## low-cristobalite SiO2(101) carrying 4.9 surface-bound NH2 species per nm², RuO4 adsorbed, 1.63 nm² cell
transition-state theory on r2SCAN+rVV10 results
remark: not checked against measurements; the slab has a lower form; the surface is metastable, as it has a lower form
Arrhenius activation energy of molecular desorption (250 °C): 0.39 eV
log10 of the prefactor of molecular desorption in s⁻¹ (250 °C): 15.7
log10 of the rate constant of molecular desorption in s⁻¹ (150 °C): 11.0
log10 of the rate constant of molecular desorption in s⁻¹ (250 °C): 12.0
log10 of the rate constant of molecular desorption in s⁻¹ (350 °C): 12.5
log10 of the rate constant of molecular desorption in s⁻¹ (450 °C): 12.9

## bare tungsten(110), tetrakis(dimethylamido)hafnium adsorbed on a full inhibitor layer of pyridine (bound by pyridine → C5H4N* + ½ H2; 4.7 per nm²), less one molecule per cell,, 1.48 nm² cell
transition-state theory on r2SCAN+rVV10 results
remark: not checked against measurements; with estimated vibrations
Arrhenius activation energy of molecular desorption (250 °C): 1.04 eV
log10 of the prefactor of molecular desorption in s⁻¹ (250 °C): 19.1
log10 of the rate constant of molecular desorption in s⁻¹ (150 °C): 6.7
log10 of the rate constant of molecular desorption in s⁻¹ (250 °C): 9.1
log10 of the rate constant of molecular desorption in s⁻¹ (350 °C): 10.7

## OH-terminated amorphous HfO2 (6.7 OH nm⁻²), HfCl4 adsorbed on a full inhibitor layer of bis(dimethylamino)dimethylsilane (bound by SiMe2(NMe2)2 + H* → SiC4H12N* + C2H7N; 1.7 per nm²), less one molecule per cell,, 1.19 nm² cell
transition-state theory on HSE06-D3(BJ)//r2SCAN+rVV10 results
remark: not checked against measurements; one patch of a glass that a learned potential made; with estimated vibrations
Arrhenius activation energy of molecular desorption (250 °C): 2.49 eV
log10 of the rate constant of molecular desorption in s⁻¹ (150 °C): -11.4
log10 of the rate constant of molecular desorption in s⁻¹ (250 °C): -5.7
log10 of the rate constant of molecular desorption in s⁻¹ (350 °C): -1.9

## bare ruthenium(0001), RuO4 adsorbed on a full inhibitor layer of butylphosphonic acid (bound by BuPO3H2 → PC4H10O3* + ½ H2; 5.7 per nm²), less one molecule per cell,, 1.57 nm² cell
transition-state theory on r2SCAN+rVV10 results
remark: not checked against measurements; it binds more strongly between the inhibitors; the adsorbed precursor is ionized, so this holds only at about one per cell; the reference layer relaxed to a lower form; with estimated vibrations
Arrhenius activation energy of molecular desorption (250 °C): 1.42 eV
log10 of the prefactor of molecular desorption in s⁻¹ (250 °C): 15.4
log10 of the rate constant of molecular desorption in s⁻¹ (150 °C): -1.5
log10 of the rate constant of molecular desorption in s⁻¹ (250 °C): 1.8
log10 of the rate constant of molecular desorption in s⁻¹ (350 °C): 3.9

## OH-terminated amorphous Al2O3 (7.2 OH nm⁻²), MoCl5 adsorbed on a full inhibitor layer of HCOOH (bound by HCOOH + OH* → CHO2* + H2O; 4.5 per nm²), less one molecule per cell,, 1.11 nm² cell
transition-state theory on optB88-vdW//r2SCAN+rVV10 results
remark: not checked against measurements; one patch of a glass that a learned potential made; the slab has a lower form; with estimated vibrations
Arrhenius activation energy of molecular desorption (400 °C): 1.56 eV
log10 of the rate constant of molecular desorption in s⁻¹ (250 °C): 2.4
log10 of the rate constant of molecular desorption in s⁻¹ (400 °C): 5.8
log10 of the rate constant of molecular desorption in s⁻¹ (550 °C): 7.9

## amorphous Si3N4 with 4.3 NH2 and 4.3 NH per nm², bis(ethylcyclopentadienyl)ruthenium adsorbed on a full inhibitor layer of 1,2,4-triazole (bound by triazole + NH2* → C2H2N3* + NH3; 3.4 per nm²), 1.16 nm² cell
transition-state theory on rev-vdW-DF2//r2SCAN+rVV10 results
remark: not checked against measurements; one patch of a glass that a learned potential made; the slab has a lower form; with estimated vibrations
Arrhenius activation energy of molecular desorption (250 °C): 0.69 eV
log10 of the rate constant of molecular desorption in s⁻¹ (150 °C): 10.0
log10 of the rate constant of molecular desorption in s⁻¹ (250 °C): 11.6
log10 of the rate constant of molecular desorption in s⁻¹ (350 °C): 12.7